Computed values

Task: estimate the r2SCAN result for TiNbZn [Imm2] (at the lattice parameters of TiNbAl).
Answer: avg. NN distance r_NN 2.814 angstrom and Zn-site bond length averaged over the 12 nearest neighbours 2.885 angstrom

Task: estimate the r2SCAN result for AgBiSBr2 [Cmcm] (at the lattice parameters of AgBiSCl2).
Answer: avg. NN distance r_NN 2.664 angstrom and Br-site bond length averaged over the 10 nearest neighbours 3.278 angstrom

Q: What does HSE06+D3 give for 3R-MoS2 [R3m] (+2% uniaxial strain along [1-100], other dimensions held)?
A: The avg. NN distance r_NN is 2.384 angstrom, the min. Mo–1NN distance is 2.384 angstrom and the distance from molybdenum to the furthest atom in its first coordination sphere is 2.398 angstrom.

Task: estimate the r2SCAN result for Mg6NbV2Pb3 [C2/m] (at the lattice parameters of Mg6Ti2NbPb3).
Answer: avg. NN distance r_NN 3.029 angstrom and V-site bond length averaged over the 12 nearest neighbours 3.069 angstrom

Q: What does r2SCAN give for zinc-blende GaAs [F-43m] (+2.25% shear strain between [110] and [001])?
A: The avg. NN distance r_NN is 2.442 angstrom, the min. As–1NN distance is 2.442 angstrom and the distance from arsenic to the furthest atom in its first coordination sphere is 2.467 angstrom.

Q: What does HSE06 give for Mg3STe2 [P-3m1] (biaxially strained by +2% in the (10-10) plane, cell otherwise fixed)?
A: The avg. NN distance r_NN is 2.832 angstrom, the min. Te–1NN distance is 2.940 angstrom and the distance from tellurium to the furthest atom in its first coordination sphere is 2.956 angstrom.

Q: What does r2SCAN give for ordered GaP0.8Sb0.2 [I-4m2] (at the lattice parameters of Ga5As4Sb)?
A: The avg. NN distance r_NN is 2.478 angstrom and the P-site bond length averaged over the 4 nearest neighbours is 2.460 angstrom.

Q: What does PBEsol give for ZnGdPtGe2 [I-4m2] (on the lattice of MgGdPtGe2)?
A: The avg. NN distance r_NN is 2.650 angstrom and the Zn-site bond length averaged over the 8 nearest neighbours is 2.717 angstrom.

Task: estimate the r2SCAN result for Hg2Zn3S2Te3 [R3m] (+4.5% shear strain between [1-100] and [11-20]).
Answer: avg. NN distance r_NN 2.515 angstrom, min. S–1NN distance 2.312 angstrom and distance from sulfur to the furthest atom in its first coordination sphere 2.608 angstrom

Q: What does r2SCAN give for L12 Fe3Ge (biaxially strained by +1.6% in the (001) plane, cell otherwise fixed)?
A: The avg. NN distance r_NN is 2.613 angstrom, the min. Fe–1NN distance is 2.613 angstrom and the distance from iron to the furthest atom in its first coordination sphere is 2.634 angstrom.

Q: What does r2SCAN give for Pd4Au3Al [I4/mmm] (at the lattice parameters of Pd4Zn3Al)?
A: The avg. NN distance r_NN is 2.613 angstrom and the Au-site bond length averaged over the 14 nearest neighbours is 2.813 angstrom.

Task: estimate the r2SCAN result for VMoN [Imma] (at the lattice parameters of TiMoN).
Answer: avg. NN distance r_NN 2.032 angstrom and V-site bond length averaged over the 3 nearest neighbours 2.051 angstrom

Q: What does HSE06 give for thortveitite-type indium digermanate [C2/m] (applied [100]–[010] shear of +3.6%)?
A: The avg. NN distance r_NN is 1.809 angstrom, the min. Ge–1NN distance is 1.723 angstrom and the distance from germanium to the furthest atom in its first coordination sphere is 1.754 angstrom.

Task: estimate the r2SCAN result for antiperovskite Mn3PtN [Pm-3m] (on the lattice of Mn3CuN).
Answer: avg. NN distance r_NN 2.131 angstrom and Pt-site bond length averaged over the 12 nearest neighbours 2.783 angstrom

Task: estimate the r2SCAN result for LaAu2Sn2 [I4/mmm] (at the lattice parameters of LaAu2Ge2).
Answer: avg. NN distance r_NN 2.753 angstrom and Sn-site bond length averaged over the 5 nearest neighbours 2.598 angstrom

Q: What does HSE06 give for Cu2ZnGeS3Te [Cm] (applied [001]–[010] shear of +1.5%)?
A: The avg. NN distance r_NN is 2.326 angstrom, the min. Cu–1NN distance is 2.318 angstrom and the distance from copper to the furthest atom in its first coordination sphere is 2.578 angstrom.